In5As2Sb3 (Cm), (010) surface, 6.7 Å film by EV93 → ionisation energy 4.42 eV
F₆Mg₂Sr (P-31m), (11-20) facet, d_slab = 10.5 Å by hybrid DFT (HSE06) → ionisation energy 9.93 eV
AlP₃Si (Pnma), (001) facet, d_slab = 12.1 Å by DFT (PBEsol) → ionisation energy 5.11 eV
Pb2SeTe (Pmmn), (100) surface, 8.8 Å film by DFT (PBEsol) → ionisation energy 4.62 eV
ZnSnPSb (Cc), (010) surface, 4.2 Å film by DFT (r2SCAN) → ionisation energy 5.12 eV
Rb₂Se₄Sn₂Sr (C2/m), (010) facet, d_slab = 6.3 Å by DFT (PBEsol) → ionisation energy 4.38 eV
AsBa₂BiHg (Cmc2₁), (100) facet, d_slab = 7.2 Å by HSE12 → ionisation energy 3.82 eV
BaHgKSb (F-43m), (110) facet, d_slab = 5.8 Å by hybrid DFT (HSE06) → ionisation energy 3.27 eV